zinc-blende SiGe, vacancy–P defect pair (V_Si–P_Ge), an ordered alloy, charge 0, spin 1/2, about Cs symmetry, nucleus: Ge with 3 Si at 2.41 to 2.50 Å, 3.64 Å from the atom with the most spin, mean of 2 alike by r2SCAN on HSE06 geometries (remark: rough, as it's sensitive to the k-mesh; the isotropic part lacks core polarization) -> isotropic ⁷³Ge hyperfine constant -26.4 MHz, uniaxial part (A∥ − A_iso)/2 of the Ge-73 hyperfine tensor -1.29 MHz